PBE0-D3(BJ) predicts that gaseous [GaHMe2]2 has an interatomic distance between the central gallium atom and the hydrogen atom of the ligand of 1.754 Å, an interatomic distance between the central gallium atom and the carbon atom of the ligand of 1.955 Å, an IAO net atomic charge on the central gallium atom of 0.70 e, a Bader charge of the central Ga atom of 1.27 e and an interatomic distance between the two central atoms of 2.597 Å. ωB97M-V//ωB97X-D3(BJ) predicts that the ligand-exchange pathway from SiBr₄ + AlH(CH₃)₂ to SiHBr₃ + Al(CH₃)₂Br in the gas phase (remark: not checked against measurements) has a reaction enthalpy ΔHr (298 K) of -91.2 kJ mol⁻¹, a reaction Gibbs free energy (T = 100 °C, p = 1 bar) of -97.3 kJ mol⁻¹, a reaction Gibbs free energy (T = 200 °C, p = 1 bar) of -99.1 kJ mol⁻¹, a reaction Gibbs free energy (T = 300 °C, p = 1 bar) of -100.9 kJ mol⁻¹ and a reaction Gibbs free energy (T = 400 °C, p = 1 bar) of -102.7 kJ mol⁻¹. transition-state theory with Eckart tunneling on r2SCAN-D4//ωB97X-D3(BJ) gives the addition WO₂Cl₂(g) + Si₂H₆(g) → WO(SiH₃O)(SiH₃)Cl₂(g) (remark: not checked against measurements; may be far slower at low pressure) a log10(k∞/cm³ molecule⁻¹ s⁻¹) at 100 °C of -31.2, a log10(k∞/cm³ molecule⁻¹ s⁻¹) at 200 °C of -27.8, a log10(k∞/cm³ molecule⁻¹ s⁻¹) at 300 °C of -25.5 and a log10(k∞/cm³ molecule⁻¹ s⁻¹) at 400 °C of -23.9. r2SCAN on r2SCAN+rVV10 geometries gives Ti-for-Ga substitution at the (10-10) 180° domain wall of wurtzite-structure GaN (IDB* zigzag wall, q = +1, 99 Å² of wall per defect, wall kept planar as it moves) (remark: not checked against measurements; uncorrected for its images' field, which can attract the wall) an energy barrier for the domain wall to step through the defect in the easier direction of 3.032 eV, an Eb (wall step through the defect, harder direction) of 3.077 eV, an overall activation energy for the domain wall to cross the defect, easier direction of 3.555 eV and an Ea for domain-wall motion past the defect (overall, hard direction) of 3.574 eV.